bare Al(111), ordered monolayer of the carboxylic acid C5H10O2 (R-COOH → RCOO* + ½ H2, R = butyl), 4.15 molecules per nm², 2 per cell / optB88-vdW on rev-vdW-DF2 geometries (remark: not checked against measurements; noisy by about 0.05 eV) / bare-substrate work function: 4.21 eV
clean Ta(110), ordered monolayer of the amine C6H7N (R-NH2 → RNH2*, R = phenyl), areal density 5.21 nm⁻², 2-molecule supercell / BEEF-vdW on rev-vdW-DF2 geometries (remark: not checked against measurements) / bare-substrate work function: 5.01 eV
clean Ag(111), ordered monolayer of the alcohol C8H18O (R-OH → RO* + ½ H2, R = octyl), areal density 3.97 nm⁻², 2-molecule supercell / optB88-vdW on rev-vdW-DF2 geometries (remark: not checked against measurements; noisy by about 0.05 eV) / bare-substrate work function: 4.80 eV
clean Cu(110), ordered monolayer of the phosphonic acid C4H11O3P (R-PO(OH)2 → RPO3H* + ½ H2, R = butyl), areal density 4.46 nm⁻², 2-molecule supercell / BEEF-vdW on rev-vdW-DF2 geometries (remark: not checked against measurements) / bare-substrate work function: 4.65 eV